First-principles data

Task: estimate the r2SCAN result for Al12Ti (space group Cmmm).
Answer: formation energy -0.12 eV per atom

Task: estimate the r2SCAN result for As2BeGa2Te2Zn (space group P222_1).
Answer: formation energy -0.45 eV per atom

Q: What does r2SCAN give for BBe2N4P (space group Pc)?
A: The formation energy is -1.19 eV per atom.

Q: What does r2SCAN+rVV10 give for CsGaIn5Pt3 (space group Pmmn)?
A: The formation energy is -0.48 eV per atom.

Q: What does r2SCAN give for Ag4ScSn3Te8 (space group R-3m)?
A: The formation energy is -0.37 eV per atom.

Q: What does r2SCAN give for rutile NbO2?
A: The formation energy is -2.74 eV per atom.
In experiments on it, the formation enthalpy is -2.75 eV/atom (rutile type).

Q: What does r2SCAN give for epsilon-Hf3N2?
A: The formation energy is -1.61 eV per atom.

Q: What does r2SCAN give for C3Ti2V (space group P-3m1)?
A: The formation energy is -0.84 eV per atom.

Q: What does r2SCAN+rVV10 give for Na2Pb2Se2Te (space group R-3m)?
A: The formation energy is -0.84 eV per atom.

Task: estimate the r2SCAN result for Al19Cu6Se32 (space group Cm).
Answer: formation energy -0.88 eV per atom

Task: estimate the r2SCAN result for Ga2GeNb2Si (space group Pmma).
Answer: formation energy -0.41 eV per atom

Q: What does r2SCAN+rVV10 give for B39GeP40 (space group P-4)?
A: The formation energy is -0.46 eV per atom.

Task: estimate the r2SCAN result for Mo6ZnGa5C3 (space group Cmc21).
Answer: formation energy -0.11 eV per atom

Q: What does HSE06 give for AlCuS4Zn2 (space group Pc)?
A: The formation energy is -0.97 eV per atom.

Q: What does rev-vdW-DF2 give for CaSe2Tl2 (space group P-3m1)?
A: The formation energy is -1.04 eV per atom.

Q: What does r2SCAN give for SeTe4Zn5 (space group C2)?
A: The formation energy is -0.61 eV per atom.